DFT results

According to PBEsol ΔSCF on r2SCAN+rVV10 geometries, a surface Pt atom (bonded to 9 Pt, and to W of the adsorbate; 0.1 Å above the adsorbate-free surface's top heavy atom; one of 3 alike) beside the adsorbed product of the step WCl5 → WCl4* + Cl* on bare Pt(111) (coverage 0.94 per nm²) (remark: its lab check passed, but had no case like this; the program warned about the relaxation's electronic state; the product may have lower forms) has a Pt 4f7/2 BE (vs. EF, one-point calibration to experiment) of 71.26 eV and an EB(Pt 4f7/2) − EB(substrate Pt 4f7/2) of 0.20 eV.